We ran GGA-PBEsol on a neutral phosphorus-site vacancy in ScAgP2O7 (C2, No. 5) (33-atom cell, from the pure elements) and found that its defect formation energy is 11.44 eV.
When neutral antisite aluminum on the iridium sublattice (next to 4 Al and 8 Ir) in ordered Ir3In0.5Al0.5 (P4/mmm, No. 123) (32-atom cell, from the pure elements) is calculated with PET-OMat-S (machine-learned potential), the defect formation energy is -1.53 eV.
When neutral hydrogen at an interstitial site in Ag2Zn7 (P-31m, No. 162) (27-atom cell, Zn-rich) is calculated with GGA-PBEsol, the defect formation energy is 0.89 eV.
We ran SCAN+rVV10 on a neutral nitrogen-site vacancy (site 3 of 6) in ordered Ga2.5Al1.5N3As (P3m1, No. 156) (48-atom cell, from the pure elements) (remark: doubtful: it includes the strain energy of another functional's geometry) and found that its defect formation energy is 1.20 eV.
When neutral antisite niobium on the palladium sublattice (site 3 of 4) in YNb2Pd9 (P4/mmm, No. 123) (24-atom cell, from the pure elements) is calculated with TM (remark: doubtful: it includes the strain energy of another functional's geometry), the defect formation energy is 0.01 eV.
When neutral nitrogen at an interstitial site in MgAuCu2 (P4/mmm, No. 123) (32-atom cell, from the pure elements) is calculated with r²SCAN-L (remark: doubtful: it includes the strain energy of another functional's geometry), the defect formation energy is 0.53 eV.
We ran r²SCAN+SOC on a neutral copper-site vacancy (5-fold site) in Sr2MgCu3As4 (P-4m2, No. 115) (40-atom cell, from the pure elements) (remark: doubtful: it includes the strain energy of another functional's geometry) and found that its defect formation energy is 0.38 eV.
When a neutral Pb vacancy (site 1 of 3) in Pb3SnSSe3 (Pmm2) (32-atom cell, from the pure elements) is calculated with r²SCAN (remark: doubtful), the defect formation energy is 1.60 eV.
When a neutral aluminum-site vacancy (site 2 of 3) in ordered Sc0.5Al0.5N (P4mm, No. 99) (48-atom cell, from the pure elements) is calculated with MACE-MPA-0+D3(BJ) (machine-learned potential), the defect formation energy is 6.72 eV.
When a neutral ruthenium-site vacancy in Hf2RuRh (Fm-3m, No. 225) (32-atom cell, from the pure elements) is calculated with r²SCAN, the defect formation energy is 1.95 eV.
We ran MACE-MPA-0 (machine-learned potential) on neutral antisite phosphorus on the manganese sublattice (site 2 of 2) in ordered MnP0.5As0.5 (Pmn21, No. 31) (32-atom cell, from the pure elements) and found that its defect formation energy is 2.31 eV.
We ran r²SCAN+SOC on a neutral tantalum-site vacancy in Ta2MoRh9 (P4/mmm, No. 123) (48-atom cell, from the pure elements) (remark: doubtful: it includes the strain energy of another functional's geometry) and found that its defect formation energy is 4.04 eV.
When a neutral Pd-on-Cu antisite in Pd5Au2Cu (Pbam) (32-atom cell, from the pure elements) is calculated with SCAN+rVV10 (remark: doubtful: it includes the strain energy of another functional's geometry), the defect formation energy is 0.19 eV.
When neutral argon at an interstitial site in BaZnGa2Al (I-4m2, No. 119) (25-atom cell, from the pure elements) is calculated with r²SCAN+D3(BJ)+SOC (remark: doubtful: it includes the strain energy of another functional's geometry), the defect formation energy is 4.79 eV.
When a neutral germanium-site vacancy in a sheet of Ge6SnSe8 (30-atom cell, from the pure elements) is calculated with GAM (remark: doubtful: it includes the strain energy of another functional's geometry), the defect formation energy is -0.20 eV.
When a neutral hafnium-site vacancy in ordered Hf0.5Zr0.5Ni2 (F-43m, No. 216) (24-atom cell, from the pure elements) is calculated with MS-B86bl (remark: doubtful: it includes the strain energy of another functional's geometry), the defect formation energy is 0.89 eV.
We ran GGA-PBEsol on a neutral scandium-site vacancy (site 3 of 4) in Sc8N5 (R-3m, No. 166) (52-atom cell, Sc-rich) and found that its defect formation energy is 5.65 eV.
When a neutral native gallium interstitial in Ga6PAs4Sb (Cm, No. 8) (36-atom cell, from the pure elements) is calculated with HSE (remark: doubtful: it includes the strain energy of another functional's geometry), the defect formation energy is 2.75 eV.
We ran SevenNet-l3i5 (machine-learned potential) on neutral antisite silver on the indium sublattice (site 2 of 2) in NaAgIn2Te4 (I-4, No. 82) (32-atom cell, from the pure elements) and found that its defect formation energy is 1.08 eV.
When neutral hydrogen at an interstitial site in Cs2IrPdO6 (P-3m1, No. 164) (30-atom cell, from the pure elements) is calculated with r²SCAN (remark: not the ground state), the defect formation energy is -0.94 eV.
When a neutral calcium-site vacancy in CaCoNiSi2 (I-4m2, No. 119) (25-atom cell, from the pure elements) is calculated with r²SCAN, the defect formation energy is 3.49 eV.
We ran rev-vdW-DF2 on a neutral Pd vacancy in Pd2AuBi4 (R-3m) (28-atom cell, from the pure elements) (remark: doubtful: it includes the strain energy of another functional's geometry) and found that its defect formation energy is 0.68 eV.
We ran PET-OMat-S (machine-learned potential) on a neutral indium-site vacancy (site 1 of 4) in ordered In0.8Al0.2P0.8Sb0.2 (Cm, No. 8) (30-atom cell, from the pure elements) and found that its defect formation energy is 3.69 eV.
We ran r²SCAN+SOC on neutral antisite zirconium on the tin sublattice in Zr5AlSn2 (C2/c, No. 15) (32-atom cell, from the pure elements) and found that its defect formation energy is 2.37 eV.
We ran PET-OMAD-S (machine-learned potential) on neutral antisite yttrium on the magnesium sublattice (site 2 of 2) in CaMg6Y (P4/mmm, No. 123) (32-atom cell, from the pure elements) and found that its defect formation energy is 0.30 eV.
When neutral antisite sulfur on the platinum sublattice in PtSTe (P21/m, No. 11) (24-atom cell, from the pure elements) is calculated with HSE (remark: doubtful: it includes the strain energy of another functional's geometry), the defect formation energy is 2.62 eV.
When a neutral gallium-site vacancy in Sr6RhGa2 (P31m, No. 157) (27-atom cell, from the pure elements) is calculated with BEEF-vdW (remark: doubtful: it includes the strain energy of another functional's geometry), the defect formation energy is 1.25 eV.
We ran r²SCAN+SOC on neutral antisite indium on the phosphorus sublattice (site 1 of 7) in ordered In0.875Ga0.125P0.875Sb0.125 (Cm, No. 8) (32-atom cell, from the pure elements) (remark: doubtful: it includes the strain energy of another functional's geometry) and found that its defect formation energy is 2.28 eV.
We ran rev-vdW-DF2 on a neutral sulfur-site vacancy (site 1 of 3) in Sb2SSeTe (P1, No. 1) (30-atom cell, from the pure elements) (remark: doubtful: it includes the strain energy of another functional's geometry) and found that its defect formation energy is 1.53 eV.
We ran MACE-MPA-0 (machine-learned potential) on a neutral tantalum-site vacancy in TaVFe4 (F-43m, No. 216) (24-atom cell, from the pure elements) and found that its defect formation energy is 3.62 eV.
When a neutral H interstitial in CsRbAuP (P21/m) (32-atom cell, from the pure elements) is calculated with HSE (remark: doubtful: it includes the strain energy of another functional's geometry), the defect formation energy is 0.94 eV.
When neutral antisite zirconium on the tantalum sublattice in ordered Zr0.5Ti0.5TaSi4 (Amm2, No. 38) (36-atom cell, from the pure elements) is calculated with r²SCAN+SOC (remark: doubtful: it includes the strain energy of another functional's geometry), the defect formation energy is -1.16 eV.